Calculated properties

trigonal La4Cr3Ru3O18 (P-3)
functional: DFT-r2SCAN
largest atomic moment: 2.22 μB
magnetisation: 0.00 T
lead of parallel spins over the best other order: -264.8 meV per magnetic atom

hexagonal Lu2Pt3Ge (P63/mmc)
functional: DFT-r2SCAN
volume: 18 Å³ per atom